{"compound": "chalcopyrite AgTlSe₂", "system": "-0.75% biaxial strain in the (100) plane", "expt.": "unstrained AgTlSe2 (phase not stated): band gap 0.72 eV", "method": "DFT-PBEsol", "calculated band gap [eV]": 0.00}
{"compound": "LiTiRhPb", "space_group": "F-43m", "method": "rMS-RPBEl", "remark": "doubtful", "hole mass (harmonic mean over directions) [m_e]": 0.899}
{"compound": "In₄SbAs₅", "space_group": "Imm2", "method": "SevenNet-l3i5 (machine-learned potential)", "energy of formation [eV per atom]": -0.09}
{"compound": "Nb₂Fe", "space_group": "P-3m1", "method": "hybrid DFT (HSE06)", "calculated band gap [eV]": 0.00}
{"compound": "TaZr₄TiN₆", "space_group": "P4mm", "method": "PET-OMat-S (machine-learned potential)", "bulk modulus [GPa]": 251}
{"compound": "CsCl-type MnRh", "method": "DFT (r2SCAN)", "remark": "without LO-TO splitting", "top optical phonon [cm⁻¹]": 233}
{"compound": "MoGe", "space_group": "Pm-3m", "method": "DFT (LDA)", "volume [Å³ per atom]": 14.4}
{"compound": "Pb₂HfSnO₆", "space_group": "Imm2", "system": "on the lattice of Pb2HfTiO6", "method": "DFT-PBEsol", "calculated smallest direct gap [eV]": 1.583}
{"compound": "AlHCl", "space_group": "I4/mmm", "system": "on the lattice of InHCl", "method": "DFT-PBEsol", "lowest optical phonon at the zone centre (negative if imaginary) [cm⁻¹]": -28.47, "mean electronic relative permittivity": 4.402, "long-wavelength refractive index (mean over directions)": 2.098, "birefringence (extraordinary less ordinary index)": -0.409}
{"compound": "LiCu₃TiTe₄", "space_group": "P-43m", "method": "DFT (r2SCAN)", "remark": "without LO-TO splitting", "top optical phonon [cm⁻¹]": 317}
{"compound": "ScAl₂F₉", "space_group": "P-3m1", "method": "DFT-PBEsol", "transverse speed of sound in a polycrystal [km/s]": 4.633, "elastic Debye temperature [K]": 650.7}
{"compound": "Ba4SrAu2S2O6", "space_group": "C2/m", "method": "DFT (r2SCAN)", "mean distance from O to its nearest neighbour [Å]": 2.048, "mean distance from S to its nearest neighbour [Å]": 2.347}
{"compound": "CaInGe", "space_group": "P3m1", "method": "PET-OMAD-S (machine-learned potential)", "shear modulus (Hill average) [GPa]": 18.79, "Young's modulus (Hill average) [GPa]": 48.12, "elastic constant C11 [GPa]": 92.66, "elastic constant C12 [GPa]": 29.74, "elastic constant C13 [GPa]": 31.54, "elastic constant C33 [GPa]": 28.81}
{"compound": "Cs₂K₂Mg₄SbAs₃", "space_group": "I4mm", "system": "+0.75% biaxial strain in the (001) plane", "method": "DFT-PBEsol", "energy relative to the unstrained cell [meV/atom]": 0.531, "mean in-plane stress, positive in tension [GPa]": 0.375}
{"compound": "CdZnSSe", "space_group": "R3m", "system": "-4.5% uniaxial strain along [0001], other dimensions held", "method": "DFT-PBEsol", "energy relative to the unstrained cell [meV/atom]": 18.61, "uniaxial stress, positive in tension [GPa]": -5.410}
{"compound": "Lu₂ZnSb", "space_group": "Amm2", "method": "PET-OMAD-S (machine-learned potential)", "lowest optical phonon at the zone centre (negative if imaginary) [cm⁻¹]": 56.04}
{"compound": "In₃GaP₃As", "space_group": "Cm", "method": "rSCAN", "calculated smallest direct gap [eV]": 0.715}
{"compound": "LaHfNi", "space_group": "P4/nmm", "method": "DFT (r2SCAN)", "resistivity times mean free path, ρλ (along c) [10⁻¹⁶ Ω m²]": 9.487}
{"compound": "ZrNb5C6", "space_group": "P4/mmm", "method": "PET-MAD-S 1.6 (machine-learned potential)", "remark": "without LO-TO splitting", "top optical phonon [cm⁻¹]": 570}
{"compound": "Sr₂Ca₂SbBiO", "space_group": "I4mm", "system": "+1% uniaxial strain along [001]", "method": "DFT-PBEsol", "remark": "doubtful", "mean electronic relative permittivity": 9.568, "long-wavelength refractive index (mean over directions)": 3.093}
{"compound": "TiTa₂Ge₆", "space_group": "C222", "method": "hybrid DFT (HSE06)", "calculated band gap [eV]": 0.00}
{"compound": "Cs₃AgTe", "space_group": "P6₃/m", "system": "-1.5% uniaxial strain along [0001]", "method": "DFT (r2SCAN)", "energy relative to the unstrained cell [meV/atom]": 0.927, "uniaxial stress, positive in tension [GPa]": -0.402}
{"compound": "Pb₄CdTe₅", "space_group": "R-3m", "method": "DFT (r2SCAN)", "lowest optical phonon at the zone centre (negative if imaginary) [cm⁻¹]": 22.70}
{"compound": "Sc₂IrAg", "space_group": "P4/mmm", "method": "hybrid DFT (HSE06)", "density of states within about 0.2 eV of the Fermi level [states/eV per atom]": 0.469, "mean Fermi velocity [10⁵ m/s]": 5.933, "shear modulus (Hill average) [GPa]": 54.94, "Young's modulus (Hill average) [GPa]": 144.6, "elastic constant C11 [GPa]": 221.8, "elastic constant C12 [GPa]": 83.87}